Q: What does r2SCAN+rVV10 give for bis(ethylcyclopentadienyl)ruthenium adsorbed on a full inhibitor layer of (dimethylamino)dimethyl(octyl)silane (bound by SiMe2(nOct)(NMe2) + H* → SiC10H23* + C2H7N; 0.7 per nm²) on SiOCH model surface of methylated a-SiO2 (2.8 Si-CH3/nm², 1.4 OH/nm²) (1.45 nm² supercell) (remark: not checked against measurements; one patch of a glass that a learned potential made; the slab may have a lower form)?
A: The energy of molecular adsorption, with negative values meaning bound is -0.69 eV.